We ran r²SCAN on Sc₃Pt₄In [R-3m] and found that its free-carrier plasma frequency is 5.26 eV, its root-mean-square Fermi velocity is 6.15 ×10⁵ m/s, its product of resistivity and mean free path is 11.6 ×10⁻¹⁶ Ω m², its minimum unscreened plasma frequency is 5.09 eV, its highest plasma frequency ω_p in any direction is 5.35 eV and its best-axis ρλ is 11.2 ×10⁻¹⁶ Ω m². When La8AgZn2 [C2/m] is calculated with r²SCAN, the free-carrier plasma frequency is 2.37 eV, the root-mean-square Fermi velocity is 2.85 ×10⁵ m/s, the product of resistivity and mean free path is 26.5 ×10⁻¹⁶ Ω m², the minimum unscreened plasma frequency is 2.12 eV, the highest plasma frequency ω_p in any direction is 2.58 eV and the best-axis ρλ is 22.6 ×10⁻¹⁶ Ω m². We ran r²SCAN on La2Ni3Si2 [P21/c] and found that its free-carrier plasma frequency is 1.76 eV, its root-mean-square Fermi velocity is 1.99 ×10⁵ m/s, its product of resistivity and mean free path is 34.1 ×10⁻¹⁶ Ω m², its minimum unscreened plasma frequency is 1.53 eV, its highest plasma frequency ω_p in any direction is 2.02 eV and its best-axis ρλ is 27.1 ×10⁻¹⁶ Ω m². When Ti₄SnC₃ [P6₃/mmc] is calculated with r²SCAN, the free-carrier plasma frequency is 3.58 eV, the root-mean-square Fermi velocity is 4.26 ×10⁵ m/s, the product of resistivity and mean free path is 18.7 ×10⁻¹⁶ Ω m², the minimum unscreened plasma frequency is 3.27 eV, the highest plasma frequency ω_p in any direction is 3.73 eV and the best-axis ρλ is 17.6 ×10⁻¹⁶ Ω m². We ran r²SCAN on FeRhIr₂ [I4/mmm] and found that its free-carrier plasma frequency is 5.70 eV, its root-mean-square Fermi velocity is 4.88 ×10⁵ m/s, its product of resistivity and mean free path is 8.09 ×10⁻¹⁶ Ω m², its minimum unscreened plasma frequency is 5.13 eV, its highest plasma frequency ω_p in any direction is 5.96 eV and its best-axis ρλ is 7.91 ×10⁻¹⁶ Ω m². When Heusler Ni2ZrIn [Fm-3m] is calculated with r²SCAN, the free-carrier plasma frequency is 4.24 eV, the root-mean-square Fermi velocity is 3.64 ×10⁵ m/s and the product of resistivity and mean free path is 10.5 ×10⁻¹⁶ Ω m². We ran r²SCAN on Pd5SiSb [P4/mmm] and found that its free-carrier plasma frequency is 4.42 eV, its root-mean-square Fermi velocity is 5.64 ×10⁵ m/s, its product of resistivity and mean free path is 15.1 ×10⁻¹⁶ Ω m², its minimum unscreened plasma frequency is 4.30 eV, its highest plasma frequency ω_p in any direction is 4.48 eV and its best-axis ρλ is 14.4 ×10⁻¹⁶ Ω m². We ran r²SCAN on La₇Ir₄Pd [Cm] and found that its free-carrier plasma frequency is 2.46 eV, its root-mean-square Fermi velocity is 3.24 ×10⁵ m/s, its product of resistivity and mean free path is 28.9 ×10⁻¹⁶ Ω m², its minimum unscreened plasma frequency is 2.29 eV, its highest plasma frequency ω_p in any direction is 2.68 eV and its best-axis ρλ is 24.1 ×10⁻¹⁶ Ω m². We ran r²SCAN on CrRhIr [I4mm] and found that its free-carrier plasma frequency is 5.05 eV, its root-mean-square Fermi velocity is 4.04 ×10⁵ m/s, its product of resistivity and mean free path is 8.65 ×10⁻¹⁶ Ω m², its minimum unscreened plasma frequency is 3.35 eV, its highest plasma frequency ω_p in any direction is 5.72 eV and its best-axis ρλ is 7.01 ×10⁻¹⁶ Ω m². We ran r²SCAN on Ti₂RhPtCu₂Al₂ [P-4m2] and found that its free-carrier plasma frequency is 3.04 eV, its root-mean-square Fermi velocity is 2.67 ×10⁵ m/s, its product of resistivity and mean free path is 14.8 ×10⁻¹⁶ Ω m², its minimum unscreened plasma frequency is 3.00 eV, its highest plasma frequency ω_p in any direction is 3.06 eV and its best-axis ρλ is 14.3 ×10⁻¹⁶ Ω m². We ran r²SCAN on ZrCuAg2 [Pmm2] and found that its free-carrier plasma frequency is 4.24 eV, its root-mean-square Fermi velocity is 5.16 ×10⁵ m/s, its product of resistivity and mean free path is 14.6 ×10⁻¹⁶ Ω m², its minimum unscreened plasma frequency is 2.70 eV, its highest plasma frequency ω_p in any direction is 5.64 eV and its best-axis ρλ is 8.78 ×10⁻¹⁶ Ω m². We ran r2SCAN+rVV10 on BiSn₃S₆ [P2₁/m] and found that its free-carrier plasma frequency is 1.49 eV, its root-mean-square Fermi velocity is 3.04 ×10⁵ m/s, its product of resistivity and mean free path is 70.7 ×10⁻¹⁶ Ω m², its minimum unscreened plasma frequency is 0.74 eV, its highest plasma frequency ω_p in any direction is 2.24 eV and its best-axis ρλ is 31.8 ×10⁻¹⁶ Ω m².